DFT results

With DFT-r2SCAN, we obtain for Ti2IrIn (P4/mmm) a bulk modulus of 141 GPa. Calculations on Ba2Zn3 (Cmcm) with DFT-r2SCAN yield an unscreened free-carrier plasma energy ħω_p of 3.10 eV, a lowest bare plasma energy over all polarisations of 2.37 eV, a lowest plasmon excitation energy of 9.02 eV, a Q_LSP (−ε′/ε″) at 633 nm of 1.4, a percentage of solar radiation absorbed by an opaque slab of 34 % and a T_lum (film thickness 10 nm) of 52 %. Calculations on LaAtCl2 (P21/m) with r2SCAN+rVV10 shifted to the HSE06 gap yield a direct absorption onset at α = 1 μm⁻¹ of 3.70 eV, a calculated absorption onset relative to the band gap of 0.15 eV, a direct absorption onset at α = 10 μm⁻¹ of 3.98 eV, an α at 589 nm (direct transitions only) of 0.00 per μm and an ideal solar cell efficiency η (thickness L = 0.5 μm, direct absorption) of 0.6 %. Calculations on SrAuGa6 (P4/mmm) with DFT-r2SCAN yield a density of states at the Fermi level with spin-orbit coupling of 0.29 per eV per atom. Calculations on Ta2Ru5ZnB2 (P4/mbm) with DFT-r2SCAN yield an avg. Bader vol. (Ta) of 12.8 Å3, an avg. Bader vol. (Ru) of 15.3 Å3, an avg. Bader vol. (Zn) of 10.8 Å3 and an avg. Bader vol. (B) of 7.0 Å3. With DFT-r2SCAN, we obtain for Sc4SnC2As (P-6m2) an absorption cross section per particle volume (C_abs/V) for a small sphere immersed in water, 400 to 700 nm of 20 μm²/μm³ and an absorption cross section per particle volume (C_abs/V) for a small sphere immersed in water, 700 to 1350 nm of 6.1 μm²/μm³. Calculations on K4CrO4(NO3)2 (P2_1/c) with DFT-r2SCAN yield a 3p-projected electron count per K site in the occupied bands of 6.0, a centroid of the occupied K 3p PDOS (E_VBM = 0) of -11.22 eV, a 3d-projected electron count per Cr site in the occupied bands of 3.9, a centroid of the occupied Cr 3d PDOS (E_VBM = 0) of -3.36 eV, a 2p-projected electron count per N site in the occupied bands of 1.8 and a centroid of the occupied N 2p PDOS (E_VBM = 0) of -7.68 eV. Calculations on BaGe6 (Cmcm) with DFT-r2SCAN yield a closest Ge–Ge contact distance of 2.52 angstrom and a Ba–Ge nearest-neighbor distance of 3.34 angstrom.